bare Co(0001) slab, Si atom (bonded to 2 N and 2 C) of intact adsorbed SiMe2(NMe2)2, at a coverage of 1.19/nm² / r2SCAN on r2SCAN+rVV10 geometries / Bader charge of Si (ground state) 2.90 e
Al3Lu [No. 221], Lu_Al-V_Al pair / r2SCAN (remark: not checked against measurements) / migration volume 8.2 Å³ / Vineyard attempt frequency 10 THz / magnitude of the saddle's imaginary frequency 3.3 THz